| Formula | Space group | Method | Magnetic moment per atom [Bohr magnetons per atom] |
|---|---|---|---|
| orthorhombic AgBa₂LiTe₂F₂ | Pccm, no. 49 | DFT (r2SCAN) | 0.0 |